optB88-vdW//rev-vdW-DF2 gives the reaction SiCl3N(C(CH3)(NCH3))(CH3)* → SiCl2N(C(CH3)(NCH3))(CH3)* + Cl* on Sc/Si-terminated ScSi(010) (axes c < a < b) (remark: the same calculation in rev-vdW-DF2 missed its lab check; no saddle, as the path falls straight to the products; a reactant or product has no intact minimum) a barrier along the proposed path, relative to the gas-phase reactant of -2.16 eV. rev-vdW-DF2 gives the reaction NbBr5* → NbBr4* + Br* on Si-terminated NbSi2(10-12) precovered with 6.5 Br per nm² (cell cross-section 1.53 nm^2) (remark: this method missed its lab check on clean surfaces' barriers; the surface itself rearranges; the barrier may be far too high, as the top wasn't joined to the reactant; any barrier to entering the layer is left out; no saddle, as the path falls straight to the products) a barrier along the proposed path, relative to the gas-phase reactant of -0.06 eV. RPBE//rev-vdW-DF2 gives the splitting of surface-bound Al(CH3)2Cl into surface-bound Al(CH3)2 and Cl on the Al/Co-terminated (110) face of CoAl already carrying 3.3 CH2CHCH2 adsorbates per square nanometer (cell cross-section 0.91 nm^2) (remark: the barrier may be too high, as the path starts above the reactants' lowest state; the layer rearranges into a higher form than its reference, and a lower one may exist; no saddle, and the path may rise further) a barrier along the proposed path, relative to the gas-phase reactant of 0.76 eV. rev-vdW-DF2 predicts that the surface reaction RhCl(PF3)2_ads → Rh(PF3)2_ads + Cl_ads on Rh(111) with 23.5 × 10¹⁴ cm⁻² of preadsorbed B (cell cross-section 1.57 nm^2) (remark: this method missed its lab check on clean surfaces' barriers; the layer has a lower arrangement that the search missed; the surface itself rearranges; the search may have missed a lower arrangement of the layer; no saddle, and the path may rise further) has a barrier along the proposed path, relative to the gas-phase reactant of -4.00 eV.